Experimentally, CdGeAs2 (I-42d) has a = 5.949 Å and a density of 5.6 g/cm³ (crystalline state). According to PBEsol, chalcopyrite CdGeAs2 (space group I-42d) has a unit-cell edge length a of 5.939 Å, a lattice parameter c of 11.33 Å, a calculated density of 5.565 g cm⁻³ and a mean nearest-neighbor separation of 2.493 Å.
According to r2SCAN+D3(BJ), Zr4S2Se5Te (space group P3m1) has a unit-cell edge length a of 3.776 Å, a lattice parameter c of 24.71 Å, a calculated density of 5.180 g cm⁻³ and a mean nearest-neighbor separation of 2.664 Å.